Calculated properties

formula; space group; system; functional; lowest optical phonon frequency at Γ (imaginary shown as negative) [1/cm]
Ca₃IrO₆; Fm3̄m, no. 225; -; MACE-MPA-0 (machine-learned potential); -224.0
C₁₀H₆O₆; C2/c, no. 15; at 4.5 gigapascals; rVV10; 77.96
MoPtCo₆; P4/mmm, no. 123; -; PET-OMat-S (machine-learned potential); 120.5
Pt₂AgCu₂; I4mm, no. 107; -; EAM (force field); 73.46